With HSE06, we obtain for a Na(Al) center in GaAl3P4 in P-43m (atomically ordered alloy) a transition level above valence band (-1/-2) of 1.08 eV and a transition level below conduction band (-1/-2) of 1.22 eV.
Calculations on a Ti(In) center in InAl3As4 in P-43m (atomically ordered alloy) with DD-RSH-CAM (remark: less sure for a partly filled d or f shell; this method missed its lab check) yield a transition level above valence band (+1/0) of 0.39 eV, a transition level below conduction band (+1/0) of 1.87 eV, a transition level above valence band (0/-1) of 1.52 eV and a transition level below conduction band (0/-1) of 0.74 eV.
With HISS, we obtain for the Sn(In)-Li(Zn) associate in InGaZnO4 in P2/m (cation-ordered structure, In site coordinated by 6 O, average distance 2.19 Å, total magnetic moment 1 μB for q = +1 and 0 μB for q = 0, metastable configuration for q = +1) (remark: the pair isn't bound at some charges; this method missed its lab check) a transition level above valence band (+1/0) of 0.74 eV and a transition level below conduction band (+1/0) of 3.30 eV.
Calculations on the H(i)-Al(Si) associate in Si2N2O in Cmc21 (ground-state configuration in each charge state) with DD-r2SCAN (remark: the pair may not be bound; not checked against measurements) yield a transition level above valence band (0/-2) of 5.71 eV, a pressure coefficient of the transition level's height above the valence band (0/-2) of 27 meV/GPa and a pressure coefficient of the transition level's depth below the conduction band (0/-2) of 36 meV/GPa.
With DD-r2SCAN, we obtain for Os on Ge's site in rutile GeO2 in P42/mnm (net spin 2 μB at charge 0 and 1 μB at charge -1) a transition level above valence band (0/-1) of 4.32 eV and a transition level below conduction band (0/-1) of 0.68 eV.
Calculations on Ni on the Pt site with a neighbouring Se vacancy in a free-standing 1T-PtSe2 monolayer with r2SCAN+rVV10 (remark: such values missed their lab check) yield a transition level above valence band (+1/0) of 0.07 eV, a transition level below conduction band (+1/0) of 1.50 eV, a transition level relative to the vacuum level (+1/0) of -5.88 eV, a transition level above valence band (0/-1) of 1.17 eV, a transition level below conduction band (0/-1) of 0.40 eV and a transition level relative to the vacuum level (0/-1) of -4.78 eV.
Calculations on the H(i)-Hf(Y) associate in cubic Y2O3 in Ia-3 (ground-state configuration in each charge state) with HSE06 (remark: the pair may not be bound; its two charges lie on unlike sites or axes; not checked against measurements) yield a transition level above valence band (+2/0) of 3.17 eV, a pressure coefficient of the transition level's height above the valence band (+2/0) of -6 meV/GPa and a pressure coefficient of the transition level's depth below the conduction band (+2/0) of 34 meV/GPa.
With HSE06, we obtain for Bi on Ti's site in Pb2ZrTiO6 in R3m (remark: spin-orbit coupling matters here, and is left out; the host's gap is unsure; this method missed its lab check) a transition level above valence band (+1/-1) of 1.77 eV and a transition level below conduction band (+1/-1) of 2.15 eV.
Calculations on a Pt(Ta) center in ferroelectric LiTaO3 in R3c with DD-RSH-CAM (remark: spin-orbit coupling matters here, and is left out; less sure for a partly filled d or f shell; a charge may not be stable) yield a transition level above valence band (+2/+1) of 2.19 eV, a transition level below conduction band (+2/+1) of 4.35 eV, a transition level above valence band (+1/0) of 2.25 eV, a transition level below conduction band (+1/0) of 4.29 eV, a transition level above valence band (0/-1) of 2.37 eV and a transition level below conduction band (0/-1) of 4.17 eV.
With rev-vdW-DF2, we obtain for Sb_Se point defect in suspended monolayer 1T-ZrSe2 (remark: a carrier spreads over the cell; its spin or shape changed in this method; such values missed their lab check) a transition level above valence band (+2/+1) of -0.09 eV, a transition level below conduction band (+2/+1) of 0.55 eV and a transition level relative to the vacuum level (+2/+1) of -5.85 eV.
With DD-RSH-CAM + a hydrogenic model with r2SCAN's band mass, we obtain for a Hf(Pb) center in clausthalite (PbSe) (remark: spin-orbit coupling matters here, and is left out; less sure for a partly filled d or f shell; this method missed its lab check) a transition level above valence band (+2/+1) of 0.54 eV, a transition level below conduction band (+2/+1) of 0.00 eV, a transition level above valence band (+1/0) of 0.54 eV and a transition level below conduction band (+1/0) of 0.00 eV.
With r2SCAN+rVV10 with HSE06 band edges + a hydrogenic model with r2SCAN's band mass, we obtain for a La(Mg) center in MgZnSe2 in P-4m2 (atomically ordered alloy) (remark: less sure for a partly filled d or f shell; the host's gap may be too narrow; this method missed its lab check) a transition level above valence band (+1/0) of 2.90 eV and a transition level below conduction band (+1/0) of 0.04 eV.
With HSE06, we obtain for a Sr(Al) center in InAlP2 in P-4m2 (remark: not checked against measurements) a transition level above valence band (0/-1) of 0.35 eV and a transition level below conduction band (0/-1) of 1.92 eV.
With r2SCAN+rVV10, we obtain for an adatom of Cl on free-standing monolayer WS2 (2H) under 2% biaxial tension (remark: such values missed their lab check) a transition level above valence band (+1/0) of -0.05 eV, a transition level below conduction band (+1/0) of 1.52 eV, a transition level relative to the vacuum level (+1/0) of -5.86 eV, a transition level above valence band (0/-1) of 0.96 eV, a transition level below conduction band (0/-1) of 0.51 eV and a transition level relative to the vacuum level (0/-1) of -4.86 eV.
Calculations on CH_S in free-standing monolayer 1T-ZrS2 with dielectric-dependent range-separated hybrid r2SCAN (remark: one charge is never the lowest in HSE06 (negative U); such values missed their lab check) yield a transition level above valence band (+1/0) of 1.63 eV, a transition level below conduction band (+1/0) of 1.22 eV, a transition level relative to the vacuum level (+1/0) of -5.87 eV, a transition level above valence band (0/-1) of 0.89 eV, a transition level below conduction band (0/-1) of 1.97 eV and a transition level relative to the vacuum level (0/-1) of -6.62 eV.
Calculations on the Si(N)-Mg(Si) associate in β-Si3N4 (N site in a shell of 3 Si, mean radius 1.74 Å, charge states -1 and -2 with net moments of 0 μB and 1 μB respectively, the -1 state being metastable) with DD-r2SCAN yield a transition level above valence band (-1/-2) of 4.29 eV and a transition level below conduction band (-1/-2) of 2.66 eV.
With HSE06, we obtain for a Cr(Sb) center in BiSbTe3 in P2/m (atomically ordered alloy) (remark: an unsure finite-size correction; spin-orbit coupling matters here, and is left out; less sure for a partly filled d or f shell; this method missed its lab check) a transition level above valence band (0/-1) of 0.39 eV and a transition level below conduction band (0/-1) of 0.25 eV.
Calculations on the V(O)-Zr(Ga) associate in β-Ga2O3 (Ga site: 6-fold O coordination, mean distance 2.00 Å, O site: 3-fold Ga coordination, mean distance 1.87 Å, net moment 1 μB (q = +2) and 0 μB (q = +1), metastable geometry for q = +2) with r²SCAN (remark: one charge is never the lowest (negative U); the pair isn't bound at some charges; this method missed its lab check) yield a transition level above valence band (+2/+1) of 0.69 eV and a transition level below conduction band (+2/+1) of 2.33 eV.
With DD-RSH-CAM, we obtain for a W(Ga) center in luzonite Ga3AlAs4 (atomically ordered alloy) (remark: spin-orbit coupling matters here, and is left out; less sure for a partly filled d or f shell) a transition level above valence band (+1/0) of 1.06 eV, a transition level below conduction band (+1/0) of 0.83 eV, a transition level above valence band (0/-1) of 1.60 eV and a transition level below conduction band (0/-1) of 0.29 eV.
Calculations on the V(O)-Mg(Al) associate in alpha-Al2O3 (net magnetization 0 μB (q = +1), 1 μB (q = 0)) with HSE06 yield a transition level above valence band (+1/0) of 3.92 eV and a transition level below conduction band (+1/0) of 4.19 eV.
With HSE06, we obtain for an Al(Ti) center in rutile TiO2 (net magnetization 1 μB (q = 0), 0 μB (q = -1)) (remark: depends on the cell's size; the host itself traps this carrier about as well) a transition level above valence band (0/-1) of 0.35 eV and a transition level below conduction band (0/-1) of 3.07 eV.
Calculations on Si on B's site next to Si on B's site in BN in F-43m (in its lowest form at each charge) with r²SCAN (remark: the pair may not be bound; not checked against measurements) yield a transition level above valence band (+2/+1) of 3.38 eV, a pressure coefficient of the transition level's height above the valence band (+2/+1) of -1 meV/GPa and a pressure coefficient of the transition level's depth below the conduction band (+2/+1) of 5 meV/GPa.
With HSE06, we obtain for Bi on La's site in rhombohedral LaAlO3 in R-3c (remark: spin-orbit coupling matters here, and is left out; r2SCAN misplaces the host's 4f levels; a less sure level; a charge may not be stable; the host's gap may be too narrow) a transition level above valence band (0/-1) of 4.96 eV, a transition level below conduction band (0/-1) of 0.52 eV, a transition level above valence band (-1/-2) of 5.17 eV and a transition level below conduction band (-1/-2) of 0.31 eV.
With G0W0@r2SCAN + r2SCAN+rVV10 relaxation energies, we obtain for a Sn(Se) center in paraguanajuatite (Bi2Se3) (Wyckoff position 6c, coordinated by 3 Bi at an average distance of 2.85 Å) (remark: spin-orbit coupling matters here, and is left out; not converged with the cell's size; not checked against measurements) a transition level above valence band (0/-1) of 0.66 eV.
Calculations on a Ta(Ge) center in Ge4SeS3 in P-1 (alloy with ordered site occupancy, 2i crystallographic site with 3 adjacent sulfur atoms, 2.44 Å away on average) with r2SCAN+rVV10 with HSE06 band edges (remark: spin-orbit coupling matters here, and is left out; less sure for a partly filled d or f shell; a charge may not be stable) yield a transition level above valence band (+3/+2) of 0.10 eV, a transition level below conduction band (+3/+2) of 1.52 eV, a transition level above valence band (-1/-2) of 1.35 eV and a transition level below conduction band (-1/-2) of 0.26 eV.
Calculations on a Re(Al) center in YAl3N4 in Cm (ordered alloy, Wyckoff position 2a, coordinated by 4 N at an average distance of 1.96 Å) with G0W0@r2SCAN + r2SCAN relaxation energies (remark: spin-orbit coupling matters here, and is left out; less sure for a partly filled d or f shell; a charge may not be stable; the host's gap may be too narrow; not converged with the cell's size; not checked against measurements) yield a transition level above valence band (-1/-2) of 3.63 eV.
Calculations on interstitial Ag in CaF2 in Fm-3m with HSE06 (remark: a lower state may be missing; less sure for a partly filled d or f shell; the carriers may be the host's own; a charge may not be stable; the host's gap may be too narrow; this method missed its lab check) yield a transition level above valence band (+2/+1) of 1.55 eV and a transition level below conduction band (+2/+1) of 7.89 eV.
Calculations on a Pd(Cd) center in cubic CdTe (net magnetization 2 μB (q = 0), 1 μB (q = -1)) with r²SCAN (remark: this method missed its lab check) yield a transition level above valence band (0/-1) of 0.66 eV and a transition level below conduction band (0/-1) of 0.51 eV.
With r2SCAN with HSE06 band edges, we obtain for an Al(C) center in Si2CN4 in Aea2 (remark: the carriers may be the host's own; the host's gap may be too narrow; this method missed its lab check) a transition level above valence band (0/-1) of 2.37 eV and a transition level below conduction band (0/-1) of 3.41 eV.
Calculations on a H(i) center in hexagonal MoTe2 with G0W0@r2SCAN + r2SCAN+rVV10 relaxation energies (remark: not converged with the cell's size; not checked against measurements) yield a transition level above valence band (+1/0) of 0.87 eV.
With HSE06, we obtain for the In(Si)-Al(Si) associate in diamond cubic Si (net magnetization 0 μB (q = 0), 1 μB (q = -1)) a transition level above valence band (0/-1) of 0.64 eV and a transition level below conduction band (0/-1) of 0.50 eV.
Calculations on a V(O) center in zircon-type ZrSiO4 (total spin moment of 1 μB in the -1 charge state and 0 μB in the -2 charge state, with a metastable structure in the -1 charge state) with DD-r2SCAN (remark: the spin is unsure; a lower electronic state was found) yield a transition level above valence band (-1/-2) of 6.73 eV and a transition level below conduction band (-1/-2) of 0.95 eV.